Calculated properties

When Ca2GeAs2 (space group Cmc21, no. 36) is calculated with r2SCAN meta-GGA, the cell volume per atom is 24 Å³ per atom.
When CaLaMg4Ir2 (space group Amm2, no. 38) is calculated with r2SCAN meta-GGA, the cell volume per atom is 23 Å³ per atom.
We ran r2SCAN+rVV10 on Tl2CdSiSe4 (space group I-42m, no. 121) and found that its cell volume per atom is 27 Å³ per atom.
We ran r2SCAN+rVV10 on KTl2SrBr5 (space group Cmc21, no. 36) and found that its cell volume per atom is 37 Å³ per atom.
When Sc3ZnGa2 (space group P-3m1, no. 164) is calculated with r2SCAN meta-GGA, the cell volume per atom is 19 Å³ per atom.
We ran r2SCAN+U on NaMnPdO4 (space group Imma, no. 74) and found that its cell volume per atom is 12 Å³ per atom.
When Ca2MgIr4P3 (space group P-4m2, no. 115) is calculated with r2SCAN meta-GGA, the cell volume per atom is 17 Å³ per atom.
We ran r2SCAN meta-GGA on LaAu2GeSi (space group I4mm, no. 107) and found that its cell volume per atom is 20 Å³ per atom.